{"compound": "gas-phase reaction Al(CH3CH(CH2)CH3)Cl2 → Al(CH3)Cl2 + CH3CHCH2", "method": "PBE0-D3(BJ)", "remark": "the same calculation in ωB97M-V missed its lab check on main-group barriers", "activation enthalpy at 298 K (one step) [kJ/mol]": 142.2, "activation entropy at 298 K and 1 bar (one step) [J/(mol K)]": -16}
{"compound": "low quartz (silicon dioxide)", "system": "S_{O}–Hᵢ pair, charge -1, atom: O with 2 Si at 1.58 to 1.64 Å, 2.2 Å from the defect", "method": "r²SCAN ΔSCF", "remark": "such values missed their lab check", "core-level O 1s binding-energy shift (relative to the perfect crystal) [eV]": -1.81, "initial-state part of the O 1s shift (relative to the perfect crystal) [eV]": -1.57, "final-state (screening) part of the O 1s shift (relative to the perfect crystal) [eV]": -0.24}
{"compound": "W(110) (clean surface)", "system": "reaction Mo(PhEt)2 → C16H19Mo* + H* (by C-H scission; Mo(PhEt)2 = bis(ethylbenzene)molybdenum) at a full inhibitor layer of aniline (bound by aniline → C6H6N* + ½ H2; 2.0 per nm²), 10 Pa gas pressure, 1.48 nm² cell", "method": "transition-state theory on rev-vdW-DF2//r²SCAN+rVV10", "remark": "not checked against measurements; with estimated vibrations", "Arrhenius activation energy of the reaction from the adsorbed state (250 °C) [eV]": 0.03, "log10 of the rate constant of the reaction from the adsorbed state in s⁻¹ (250 °C)": 11.3, "log10 of the reverse rate constant in s⁻¹ (250 °C)": 7.3}
{"compound": "free pair of neutral titanium and osmium atoms", "system": "lowest electronic state found, head-on collision, vs. center-of-mass energy", "method": "scalar-relativistic LDA", "remark": "not checked against measurements", "distance of closest approach (at 300 eV) [Å]": 0.837, "distance of closest approach (at 1000 eV) [Å]": 0.627, "distance of closest approach (at 3000 eV) [Å]": 0.4491}
{"compound": "polar orthorhombic (Pca21) Hf₀.₅Zr₀.₅O₂", "system": "fully relaxed (zero stress), one Hf₁₆Zr₁₆O₆₄ SQS realization, single ferroelectric domain, Voigt axes 1 ∥ long lattice vector and 3 ∥ P counted from fluorite", "method": "r²SCAN+rVV10", "remark": "not checked against measurements", "elastic constant C11 [GPa]": 396, "elastic constant C22 [GPa]": 404, "elastic constant C33 [GPa]": 391, "elastic constant C23 [GPa]": 131, "elastic constant C13 [GPa]": 116, "elastic constant C12 [GPa]": 154}
{"compound": "surface site with coordination number 5 on α-AlF₃(011̄2)", "system": "reaction Al* + 3 F* + 2 SiH4(g) → Al vacancy + AlH2F(g) + 2 SiH3F(g) at a top Al atom (originally bonded to 5 F), 1.92 nm^2 surface supercell", "method": "HSE06-D3(BJ)//r²SCAN+rVV10", "remark": "r2SCAN+rVV10 missed its lab check on which materials etch", "overall reaction energy per atom removed [eV]": 6.34}
{"compound": "Al adlayer on the Mo(111) surface", "system": "cell cross-section 1.2 nm^2", "method": "r²SCAN+rVV10//rev-vdW-DF2", "remark": "not checked against measurements", "mean formation energy per adsorbate (0.8 per nm², against Al(s)) [eV]": -1.51, "mean formation energy per adsorbate (5.8 per nm², against Al(s)) [eV]": -1.43, "mean formation energy per adsorbate (6.7 per nm², against Al(s)) [eV]": -1.40, "mean formation energy per adsorbate (8.3 per nm², against Al(s)) [eV]": -1.31, "mean formation energy per adsorbate (11.6 per nm², against Al(s)) [eV]": -1.13, "mean formation energy per adsorbate (14.1 per nm², against Al(s)) [eV]": -1.03}
{"compound": "SiMe3Cl adsorbed on chlorinated rutile TiO2(110), with 2.6 terminal Cl and 2.6 bridging Cl per nm²", "system": "molecularly adsorbed at 0.87 per nm²", "method": "r²SCAN+rVV10", "remark": "not checked against measurements; depends on the slab's thickness", "adsorption energy (negative if bound) [eV]": -0.80}